DFT results

Sc4FeRu3 in Im-3m by WC (remark: doubtful: it includes the strain energy of another functional's geometry) -> energy of mixing from ScFe and ScRu in the Pm-3m structure -1.141 meV/atom